{"formula": "Cu₃Al₄", "sg": "R3̄m, rhombohedral", "xc": "DFT-PBEsol", "mean atomic volume [Å3/atom]": 13.7}
{"formula": "TaRhCuGa", "sg": "F4̄3m, cubic", "case": "neutral antisite gallium on the rhodium sublattice, 32-atom cell", "xc": "PBEsol+DMFT", "largest persistent d-electron local moment in the paramagnet [μB]": 0.066, "largest equal-time local magnetic moment of any d shell [μB]": 1.214}